DFT results

orthorhombic TmAu (space group Cmcm, #63) by DFT-r2SCAN → average QTAIM charge of Tm 1.67 e, average QTAIM charge of Au -1.67 e
ScSnF7 (space group P21) by DFT-r2SCAN → average QTAIM charge of Sc 2.32 e, average QTAIM charge of Sn 2.89 e, average QTAIM charge of F -0.74 e
SnAs2 (space group Pa-3) by r²SCAN+rVV10 → average QTAIM charge of Sn 0.90 e, average QTAIM charge of As -0.45 e
tetragonal CaHBr (space group P4/nmm, #129) by r²SCAN+rVV10 → average QTAIM charge of Ca 1.53 e, average QTAIM charge of H -0.73 e, average QTAIM charge of Br -0.79 e
monoclinic Ti4Nb2Sn3C3 (space group C2/c, #15) by DFT-r2SCAN → average QTAIM charge of Ti 1.48 e, average QTAIM charge of Nb 1.27 e, average QTAIM charge of Sn -0.81 e, average QTAIM charge of C -2.01 e
cubic Ca4Ni (space group Pm-3m, #221) by DFT-r2SCAN → average QTAIM charge of Ca 0.83 e, average QTAIM charge of Ni -3.31 e
tetragonal Ru2AlSn (space group P4/mmm, #123) by DFT-r2SCAN → average QTAIM charge of Ru -1.30 e, average QTAIM charge of Al 1.94 e, average QTAIM charge of Sn 0.66 e
tetragonal LaScGa6 (space group P4/mmm, #123) by DFT-r2SCAN → average QTAIM charge of La 1.21 e, average QTAIM charge of Sc 1.42 e, average QTAIM charge of Ga -0.44 e
ZrZnIn (space group C2/m) by DFT-r2SCAN → average QTAIM charge of Zr 1.29 e, average QTAIM charge of Zn -0.74 e, average QTAIM charge of In -0.55 e
Ba4GaSn3 (space group Pmm2) by DFT-r2SCAN → average QTAIM charge of Ba 1.18 e, average QTAIM charge of Ga -1.01 e, average QTAIM charge of Sn -1.23 e
cubic MoCr10C3 (space group Fm-3m, #225) by DFT-r2SCAN → average QTAIM charge of Mo 0.03 e, average QTAIM charge of Cr 0.53 e, average QTAIM charge of C -1.76 e
YNi2P2 (space group P4/nmm) by DFT-r2SCAN → average QTAIM charge of Y 1.77 e, average QTAIM charge of Ni -0.13 e, average QTAIM charge of P -0.76 e
orthorhombic Ba3La2Cr2Ti3O15 (space group Cmmm, #65) by r²SCAN+U → average QTAIM charge of Ba 1.57 e, average QTAIM charge of La 2.17 e, average QTAIM charge of Cr 1.87 e, average QTAIM charge of Ti 2.36 e, average QTAIM charge of O -1.32 e
triclinic C24H37AuCl4O10 (space group P-1, #2) by r²SCAN+rVV10 → average QTAIM charge of Au 0.81 e, average QTAIM charge of H 0.13 e, average QTAIM charge of C 0.32 e, average QTAIM charge of O -1.17 e, average QTAIM charge of Cl -0.42 e
HfTiSi2 (space group Pmn21) by DFT-r2SCAN → average QTAIM charge of Hf 1.37 e, average QTAIM charge of Ti 1.25 e, average QTAIM charge of Si -1.31 e
orthorhombic CaYCu10 (space group Pmmm, #47) by DFT-r2SCAN → average QTAIM charge of Ca 1.39 e, average QTAIM charge of Y 1.74 e, average QTAIM charge of Cu -0.31 e
rhombohedral Zr6CON2 (space group R3, #146) by DFT-r2SCAN → average QTAIM charge of Zr 1.27 e, average QTAIM charge of C -2.25 e, average QTAIM charge of O -1.49 e, average QTAIM charge of N -1.93 e
hexagonal Y3Mg3PdAu2 (space group P-62m, #189) by DFT-r2SCAN → average QTAIM charge of Y 1.64 e, average QTAIM charge of Mg 1.36 e, average QTAIM charge of Pd -3.42 e, average QTAIM charge of Au -2.79 e
monoclinic TlPb2LaBr8 (space group P2/m, #10) by r²SCAN+rVV10 → average QTAIM charge of Tl 0.69 e, average QTAIM charge of Pb 1.23 e, average QTAIM charge of La 2.02 e, average QTAIM charge of Br -0.65 e
monoclinic LiTlNd2Mo4O16 (space group C2/c, #15) by DFT-r2SCAN → average QTAIM charge of Li 0.92 e, average QTAIM charge of Tl 0.89 e, average QTAIM charge of Nd 2.32 e, average QTAIM charge of Mo 2.75 e, average QTAIM charge of O -1.09 e
KAgZnCl4 (space group P21/m) by r²SCAN+rVV10 → average QTAIM charge of K 0.87 e, average QTAIM charge of Ag 0.62 e, average QTAIM charge of Zn 1.16 e, average QTAIM charge of Cl -0.66 e
rhombohedral SrThAs2 (space group R-3m, #166) by r²SCAN+rVV10 → average QTAIM charge of Sr 1.43 e, average QTAIM charge of Th 2.03 e, average QTAIM charge of As -1.73 e
C32H30N6O6V2 (space group P-1) by r²SCAN+rVV10 → average QTAIM charge of N -1.26 e, average QTAIM charge of H 0.08 e, average QTAIM charge of V 2.21 e, average QTAIM charge of C 0.22 e, average QTAIM charge of O -1.01 e
Mn6Ni16Si7 (space group Fm-3m) by DFT-r2SCAN → average QTAIM charge of Mn 0.82 e, average QTAIM charge of Ni -0.48 e, average QTAIM charge of Si 0.40 e
Sr2CaPt4In3 (space group P-4m2) by DFT-r2SCAN → average QTAIM charge of Sr 1.45 e, average QTAIM charge of Ca 1.32 e, average QTAIM charge of Pt -1.35 e, average QTAIM charge of In 0.39 e
orthorhombic ScTi5Rh6 (space group Cmmm, #65) by DFT-r2SCAN → average QTAIM charge of Sc 1.58 e, average QTAIM charge of Ti 1.42 e, average QTAIM charge of Rh -1.45 e
orthorhombic Y12Co5Al (space group Immm, #71) by DFT-r2SCAN → average QTAIM charge of Co -2.03 e, average QTAIM charge of Al -2.44 e
monoclinic MnRh8Pt2 (space group C2/m, #12) by DFT-r2SCAN → average QTAIM charge of Mn 0.91 e, average QTAIM charge of Rh -0.05 e, average QTAIM charge of Pt -0.27 e
SiBiP (space group P3m1) by r²SCAN+rVV10 → average QTAIM charge of Si 1.47 e, average QTAIM charge of Bi 0.11 e, average QTAIM charge of P -1.57 e
orthorhombic YbCo3P2 (space group Pmmn, #59) by DFT-r2SCAN → average QTAIM charge of Yb 1.45 e, average QTAIM charge of Co 0.03 e, average QTAIM charge of P -0.77 e
Gd2CCl (space group R-3m) by DFT-r2SCAN → average QTAIM charge of Gd 1.54 e, average QTAIM charge of C -2.20 e, average QTAIM charge of Cl -0.89 e
monoclinic Ca8Mg2Pt (space group C2/m, #12) by DFT-r2SCAN → average QTAIM charge of Ca 1.11 e, average QTAIM charge of Mg -2.68 e, average QTAIM charge of Pt -3.53 e